{"compound": "hydroxylated bixbyite In2O3(111) surface with 3.4 bridging OH groups per nm²", "system": "surface In atom (bonded to 5 O, and to O of the adsorbate; 1.4 Å below the adsorbate-free surface's top heavy atom; one of 2 alike) beside the adsorbed product of the step OH* + MeOH → OMe* + H2O, adsorption density 0.56 nm⁻²", "method": "r2SCAN on r2SCAN+rVV10 geometries", "remark": "the product may have lower forms", "ground-state q_Bader(In) [e]": 1.95, "q_Bader(In) with the core hole (hole charge included) [e]": 2.36, "initial-state ΔBE(In 3d5/2) range across like atoms (max − min) [eV]": 0.11}
{"compound": "zincblende indium phosphide", "space_group": "F-43m", "system": "Hf atom occupying an In lattice site (Hf_In), charge +1, atom: In with 4 P at 2.55 to 2.60 Å, 4.2 Å from the defect", "method": "DFT-r2SCAN", "In Bader charge q (ground state) [e]": 0.83, "defect-induced change in the Bader charge on indium [e]": 0.01}
{"compound": "tetragonal molybdenum disilicide", "space_group": "I4/mmm", "system": "In atom occupying a Si lattice site (In_Si)", "method": "DFT-r2SCAN", "q_Bader(In) [e]": 0.29, "local magnetic moment on In [μB]": 0, "relaxation volume [Å³]": 9.3, "nearest In–Si separation [Å]": 2.65, "nearest In–Mo separation [Å]": 2.67}